First-principles data

NaCu₂ (space group Fd3̄m); HISS; ν_H 0.268; polycrystalline longitudinal sound velocity 4.230 km/s; transverse sound velocity v_t of the polycrystalline aggregate 2.380 km/s; Debye temperature Θ_D from the average sound velocity 311.7 K
Zr₂Sn (space group Cmmm); SG4; near-Fermi-level density of states (DOS, window half-width ≈ 0.2 eV) 0.761 states/eV per atom